First-principles data

compound  case  theory  remark  log10 of the net rate per site in s⁻¹, ignoring competing reactions (150 °C)  log10 of the net rate per site in s⁻¹, ignoring competing reactions (250 °C)  log10 of the net rate per site in s⁻¹, ignoring competing reactions (350 °C)
amorphous SiO2 with 4.1 OH/nm²  reaction O-H* + Hf(NO3)4 → O-Hf(NO3)3* + HNO3 at a full inhibitor layer of bis(dimethylamino)dimethylsilane (bound by SiMe2(NMe2)2 + H* → SiC4H12N* + C2H7N; 2.1 per nm²), surface cell area 1.45 nm², p = 10 Pa  transition-state theory on r²SCAN+rVV10  not checked against measurements; from a constrained structure, not a true saddle; one patch of a glass that a learned potential made; the slab has a lower form; with estimated vibrations  -6.1  -4.8  -4.2